metal-ferroelectric-metal stack of (111)-oriented Pca2_1 Hf₀.₅Zr₀.₅O₂ and Pd(111) electrodes at zero bias, 6 cation layers, ordered cation arrangement, fcc palladium pseudomorphic to the film, single ferroelectric domain, abrupt junctions, P relative to centrosymmetric cubic fluorite by LDA on r²SCAN+rVV10 geometries (remark: not checked against measurements) -> out-of-plane electric field in the film (negative when opposite to the polarization) -1.1 MV/cm